Computed values

cubic perovskite ZrBaO$_3$, started as P4mm
functional: PBEsol
structural energy difference relative to the P63/mmc form: -65.00 meV atom⁻¹

w-BN
functional: rSCAN
remark: doubtful: it includes the strain energy of another functional's geometry
structural energy difference relative to the P63/mmc form: 86.59 meV atom⁻¹

SrMg2 [Cmcm]
functional: optB88-vdW
remark: doubtful: it includes the strain energy of another functional's geometry
structural energy difference relative to the P63/mmc form: 77.92 meV atom⁻¹

face-centered cubic Mg
functional: revPBE
remark: doubtful: it includes the strain energy of another functional's geometry
structural energy difference relative to the P63/mmc form: -1.74 meV atom⁻¹

InS [P-6m2]
functional: PBE+D3(BJ)
structural energy difference relative to the P63/mmc form: -0.89 meV atom⁻¹

hexagonal close-packed Sn, started as hcp
functional: MACE-MPA-0 (machine-learned potential)
structural energy difference relative to the P63/mmc form: 74.59 meV atom⁻¹

rhombohedral graphite (C), started as C2/m
functional: GFN1-xTB (tight binding)
structural energy difference relative to the P63/mmc form: -0.01 meV atom⁻¹

Sn$_3$Cu [#221]
functional: PBEsol
remark: doubtful
structural energy difference relative to the P63/mmc form: 56.78 meV atom⁻¹

WC-type MoN
functional: r2SCAN
remark: doubtful: it includes the strain energy of another functional's geometry
structural energy difference relative to the P63/mmc form: 92.21 meV atom⁻¹

CuSe [#129]
functional: PET-OMAD-S (machine-learned potential)
remark: doubtful: it includes the strain energy of another functional's geometry
structural energy difference relative to the P63/mmc form: 7.40 meV atom⁻¹

CuBa [#221]
functional: revPBE
remark: doubtful: it includes the strain energy of another functional's geometry
structural energy difference relative to the P63/mmc form: 185.7 meV atom⁻¹

BP [#42]
functional: GFN1-xTB (tight binding)
structural energy difference relative to the P63/mmc form: 2.68 meV atom⁻¹